Compound  System  Functional  Remark  avg. ICOHP (Ru–Ru back bonds, intact), before modification, surface Ru binding 1 added F [eV]  ⟨ICOHP⟩ of intact Ru–Ru backbonds, after modification, surface Ru with 1 added F [eV]
clean Ru(0001) surface after uptake of 23.8 F atoms/nm²  0.76 nm² cell  r²SCAN+rVV10  a rebuilt layer, which a real surface needn't reach; from a provisional projection  -1.54  -1.60